First-principles data

formula  symmetry  theory  result
CsTh2(PO4)3  C2/c  r2SCAN meta-GGA  ∂Eg/∂p 41.9 meV/GPa; calculated derivative of the band gap with respect to ln V -4.05 eV; calculated direct-gap volume deformation potential aV -4.22 eV; hydrostatic bulk modulus 96.6 GPa
Zr5Pb3O  P63/mcm  r2SCAN meta-GGA  plasma frequency 2.74 eV; RMS Fermi velocity 3.01 ×10⁵ m/s; figure of merit ρ0λ 23.2 ×10⁻¹⁶ Ω m²; ωp,min 1.87 eV; largest intraband plasma frequency 3.94 eV; product of bulk resistivity and mean free path (ρ0λ) along the optimal axis 13.4 ×10⁻¹⁶ Ω m²
MnNi12Sb3  P4/mmm  r2SCAN meta-GGA  volume per atom 12.2 A^3/atom
BaRuF6  R-3m  r2SCAN shifted to the HSE06 gap  n∞ 1.65; electronic contribution to the dielectric constant 2.73; optical constant n at 589 nm 1.68; Δn (long-wavelength limit) 0.037; double refraction for 589 nm light 0.043; energy at which direct absorption first reaches 1 per micrometre 2.56 eV
Eu(HF2)2  Fddd  r2SCAN meta-GGA  saturation magnetization 0.94 T
Y3Mg3PtCuGa  P-6  r2SCAN meta-GGA  plasma frequency 3.56 eV; RMS Fermi velocity 3.46 ×10⁵ m/s; figure of merit ρ0λ 15.6 ×10⁻¹⁶ Ω m²; ωp,min 2.72 eV; largest intraband plasma frequency 4.83 eV; product of bulk resistivity and mean free path (ρ0λ) along the optimal axis 8.84 ×10⁻¹⁶ Ω m²
CePtBr6  C2/m  r2SCAN+rVV10  hole eff. mass (6° from [10−1]) 0.80 mₑ; hole eff. mass (3° from [101]) 5.4 mₑ
Ta3Ru4Sn  Pmmm  r2SCAN meta-GGA  minimum Ta–Ru interatomic distance 2.72 Å; minimum Ru–Sn interatomic distance 2.75 Å